Simulation summary

crystal; space group; case; lab value; theory; result
Ga4TeSeS2; Cm, no. 8; ε_biax = +1% in the (100) plane; -; HSE06+D3(BJ); lowest zone-centre optic mode frequency (negative when imaginary) 60.34 1/cm
Sc2Si4O11; P-1, no. 2; -; -; DFT-LDA; electron effective mass 1.63 m_0
CrRh4; I4/mmm, no. 139; -; -; DFT-LDA; E_form -0.04 eV per atom
gamma-TiAl; P4/mmm; -3% uniaxial strain along [001], other dimensions held; unstrained TiAl (phase not stated): band gap 0 eV (metallic, no gap); BEEF-vdW; calculated bandgap energy 0.00 eV
InAl5P6; P3m1, no. 156; -; -; PET-OMat-S (machine-learned potential); bulk modulus 77 GPa
ordered InP0.2Sb0.8; R3m, no. 160; ε_biax = +1.5% in the (0001) plane; -; DFT (PBEsol); lowest zone-centre optic mode frequency (negative when imaginary) 25.57 1/cm
Y2CuIn; Fm-3m; -; -; MS-PBEl; "mean density of states in a window of roughly ±0.2 eV centred on EF 0.689 states/eV per atom; average Fermi velocity 3.007 10⁵ m/s"
ScYSe3; P21/m, no. 11; -; -; r2SCAN meta-GGA; cell volume per atom 27.0 Å³/atom
Al2SiS; I-42d, no. 122; -1% uniaxial deformation along [100]; -; DFT (PBEsol); "lowest zone-centre optic mode frequency (negative when imaginary) 107.6 1/cm; average κL at room temperature 20.89 W/m-K; lattice thermal conductivity κ⊥ (normal to c) at room temperature 21.44 W/m-K; c-axis κ_lat at room temperature 19.79 W/m-K; mean κ_lat of the monoisotopic crystal at room temperature 21.02 W/m-K"
KGaS2 (potassium gallium disulfide); I4/mcm, no. 140; -; -; PET-OMAD-S (machine-learned potential); E_form -1.03 eV per atom
La4Zn3Ga; R-3m, no. 166; -; -; HSEsol+SOC; calculated bandgap energy 0.00 eV
LiCdSb; P63mc; -; -; HSE06 hybrid DFT; calculated lowest direct band-gap energy E_dir 0.673 eV